## a-SiO₂ with 1.4 free OH/nm², ligand transfer O* + Hacac → O-H* + acac*, which hands acac to a top Si atom (originally bonded to 4 O), 1.45 nm² cell
r²SCAN+rVV10 results
remark: not checked against measurements; one patch of a glass that a learned potential made; the site is in a strained three-membered ring; the surface is metastable, as it has a lower form
adsorption energy of the unreacted molecule (negative = exothermic): -1.66 eV
reaction energy ΔEr from the isolated reactants to the product: -1.22 eV
reaction energy (from the separated reactants to the product, in the surface's lowest form found): -1.56 eV

## Si(110) surface with each topmost Si atom bonded to one H atom, etch step (*Si)(*SiH)2SiH + HF(g) → (*Si)(*SiH)SiHF + *SiH2 (HF breaking the Si-Si chain bond), 1.25 nm² cell
HSE06-D3(BJ)//r²SCAN+rVV10 with a CCSD(T) cluster correction results
remark: not checked against measurements
adsorption energy of the pre-reaction complex (negative if exothermic): -0.10 eV
energy of the product state with respect to the non-interacting reactants: -0.19 eV